Calculated properties

transition state for F diffusion into Mo(111), 1.9 F/nm², most stable surface site ↔ most stable subsurface site within the top 2.15 Å by rev-vdW-DF2 → maximum displacement of the host atoms 2.33 Å, host-lattice strain energy 3.93 eV